[r2SCAN+rVV10] S3Sn2Tl2 [#15]: electron band mass = 0.32 mₑ
[r2SCAN+U] Rb3KFe2O8 [P-3m1]: electron band mass = 5.90 mₑ
[r2SCAN+U] Na2Ni3Cl8 [R-3m]: electron band mass = 5.70 mₑ
[r2SCAN+U] F11FeNaZr2 [#12]: electron band mass = 7.20 mₑ
[r2SCAN+U] CeNaO2 [#141]: electron band mass = 0.47 mₑ
[DFT-r2SCAN] Rb2PtNp3O12 [R-3m]: electron band mass = 2.10 mₑ
[r2SCAN+rVV10] As2Ba2Ca [#14]: electron band mass = 1.20 mₑ
[r2SCAN+rVV10] BiBrMnSe2 [#12]: electron band mass = 0.39 mₑ